{"formula": "CdAuCs2Sb", "sg": "P63/mmc", "xc": "r²SCAN", "cell volume per atom [Å³/atom]": 43.1}
{"formula": "MoZrP2", "sg": "Imm2", "xc": "r²SCAN", "net spin moment [μB/atom]": 0.00}
{"formula": "Mo6NaS8", "sg": "P-3", "xc": "r²SCAN", "heat of formation [eV atom⁻¹]": -0.73}
{"formula": "Ti2NH", "sg": "R-3m", "xc": "r²SCAN", "heat of formation [eV atom⁻¹]": -1.23}
{"formula": "LiCaCd", "sg": "Imm2", "case": "wavelength: 670, thickness: 10", "xc": "PBEsol, for the best-conducting or the mean polarisation", "lowest plasmon energy (best-conducting or mean polarization) [eV]": 8.20}
{"formula": "SnGaBa", "sg": "P63/mmc", "xc": "GGA-PBEsol", "net spin moment [μB/atom]": 0.00}
{"formula": "ZnIr3Ta3Sb2", "sg": "Imm2", "xc": "HSE", "net spin moment [μB/atom]": 0.00}
{"formula": "Zn2GaSbO6", "sg": "R3", "xc": "HSE", "computed direct band gap [eV]": 3.49, "density [g/cm³]": 6.66, "signed distance to the hull of all other phases (positive above) [meV/atom]": 48}